With r²SCAN ΔSCF on HSE06 geometries, we obtain for an added S atom (bonded to 3 O at 1.53 to 1.56 Å; 2.8 Å into the amorphous InGaZnO4 from the interface) at an O vacancy with added S (charge +6; 2.8 Å into the amorphous InGaZnO4 from the interface) in a stack of amorphous InGaZnO4 capped with amorphous SiO2 (remark: atoms' shifts narrowly missed their lab check; one small model of the interface; includes a wider rearrangement of the stack; an unsure alignment; atoms move off their sites; the passivant doesn't stay bonded at the defect) a S 2p3/2 core-electron binding energy (CEBE) relative to E_v of amorphous InGaZnO4, after one-point calibration to experiment of 166.63 eV.